clean InP(110) slab, Si atom (bonded to 2 N and 2 C) of intact adsorbed SiMe2(NMe2)2, coverage = 0.68/nm2
functional: r²SCAN ΔSCF on r²SCAN+rVV10 geometries
remark: not checked against measurements
Si 2p3/2 binding energy shift with respect to Si bound to 2 N and 2 C in gas-phase bis(dimethylamino)dimethylsilane: 0.32 eV
initial-state part of the Si 2p3/2 shift (relative to Si bonded to 2 N and 2 C in gaseous SiMe2(NMe2)2): 1.53 eV
final-state (screening) part of the Si 2p3/2 shift (relative to Si bonded to 2 N and 2 C in gaseous SiMe2(NMe2)2): -1.21 eV

p(2×2)-O/Ir(111) (0.25 ML, fcc hollow), Si atom (bonded to 3 H and Cl) of intact adsorbed SiH3Cl, coverage = 0.98/nm2
functional: RPBE ΔSCF on r²SCAN+rVV10 geometries
remark: not checked against measurements; at best metastable, as a reacted form is lower
ΔBE(Si 2p3/2) vs. Si bonded to 3 H and Cl in SiH3Cl(g) (adsorbate-free surface work function added): -1.37 eV